{"formula": "TaN(10-11) surface reaction Ta(CH₃)(NH)Cl* → Ta(CH₃)(NH)* + Cl* (ε phase, N-terminated slab)", "xc": "rev-vdW-DF2", "remark": "an earlier saddle may be higher", "Ta-Cl distance in the transition state (breaking bond) [Å]": 2.98, "magnitude of the transition state's imaginary frequency (rigid slab) [cm-1]": 15, "net Bader charge on the adsorbate in the transition state [e]": -0.23, "zero-point correction to the forward barrier [eV]": -0.02}